Simulation summary

1. Y₄FeRuNi₂ in I4/mmm, tetragonal: r2SCAN+rVV10 average DOS within approximately ±0.2 eV of the Fermi level 0.392 states/eV per atom
2. full-Heusler ScCo$_2$Sn, at 10 GPa: HSE06 hybrid DFT magnetic moment per atom 0.67 μB/atom [experiment: ScCo2Sn (Fm-3m) at ambient pressure: saturation moment per atom 0.255 μB (at 4.2 or 5 K)]
3. Ba$_2$CaMgC$_4$O$_{12}$ in No. 6: DFT (PBEsol) (remark: without LO-TO splitting) highest-frequency Γ mode without LO–TO splitting 1520 cm⁻¹
4. TaHfWMo in P4mm: r2SCAN+SOC E$_f$ 0.00 eV/atom
5. HfZrVNi in No. 99: DFT-LDA average DOS within approximately ±0.4 eV of the Fermi level 1.373 states/eV per atom, maximum local spin moment 0.000 μ_B
6. BaSO$_3$ in No. 11: r2SCAN meta-GGA average volume per atom 16.3 Å³ per atom
7. ZrNbTi$_2$Ge$_2$ in No. 107: HSE06 hybrid DFT calculated band gap E$_g$ 0.00 eV
8. LiHgBr$_3$ in No. 12, +1% biaxial strain in the (001) plane: r2SCAN+D3(BJ) a-axis length 13.54 Å, unit-cell edge length b 4.005 Å, length of lattice vector c 10.81 Å, mass per unit volume 5.074 g cm⁻³, mean NN distance 2.600 Å, smallest first-neighbour distance of lithium 2.595 Å
9. AgCd2GaO4 in I-42m: optB86b-vdW calculated band gap E$_g$ 0.00 eV
10. Sr$_4$NiPtCu$_2$P$_4$ in No. 44: DFT-LDA (remark: doubtful) average DOS within approximately ±0.4 eV of the Fermi level 0.331 states/eV per atom
11. LaYGaAl in No. 216: r2SCAN meta-GGA E$_f$ -0.52 eV/atom
12. LiSr$_2$CuSb$_2$ in No. 187: r2SCAN meta-GGA calculated smallest direct gap 1.115 eV
13. Rb$_2$HgGeSe$_4$ in No. 82: r2SCAN meta-GGA E$_f$ -0.82 eV/atom
14. K2HgSe in Fm-3m: evGW0+BSE refractive index at 589 nm including excitonic effects 3.094
15. CaLa$_2$Ga in No. 99: SCAN average DOS within approximately ±0.2 eV of the Fermi level 0.922 states/eV per atom, mean magnitude of the group velocity on the Fermi surface 2.566 10⁵ m/s
16. thortveitite-type Sc$_2$Ge$_2$O$_7$ in No. 12: EV93 calculated band gap E$_g$ 4.69 eV
17. KCs$_2$P in No. 225: optPBE-vdW average volume per atom 39.6 Å³ per atom
18. Ta$_4$Mo in No. 166, +1.5% uniaxial strain along [11-20]: r2SCAN meta-GGA average DOS within approximately ±0.2 eV of the Fermi level 1.019 states/eV per atom, strain energy per atom 2.222 meV per atom, uniaxial stress (+ tensile, − compressive) 2.817 GPa
19. Sc2IrNi3 in R-3m: HSE06 hybrid DFT average volume per atom 14.2 Å³ per atom
20. Ti$_2$ZnGe$_3$ in No. 38, -2% biaxial strain in the (100) plane: r2SCAN meta-GGA average DOS within approximately ±0.2 eV of the Fermi level 0.465 states/eV per atom, strain energy per atom 8.377 meV per atom, half-trace of the in-plane stress tensor (compression negative) -4.460 GPa
21. NbVMo$_4$ in No. 65: DFT (PBEsol) lowest ω$_{opt}$(Γ) (< 0 if imaginary) 187.0 cm⁻¹, electron-phonon coupling strength λ 0.280, electronic mean free path ℓ at 300 K 15.58 nm
22. AgY4Ga3 in P4/mmm: DFT (PBEsol) compression modulus 74 GPa
23. Rb$_2$K$_3$NaO$_2$Te in No. 25: DFT (PBEsol) E$_f$ -1.03 eV/atom
24. Na$_2$LaTlI$_6$ in No. 146, at 3 GPa: r2SCAN+D4 average volume per atom 36.8 Å³ per atom